{"formula": "Sc4AlN5 (scandium aluminum nitride)", "sg": "No. 139", "xc": "rSCAN", "harmonic mean of the directional hole effective masses [m0]": 0.350}
{"formula": "Al2NCl", "sg": "No. 31", "xc": "LDA", "harmonic mean of the directional hole effective masses [m0]": 0.372}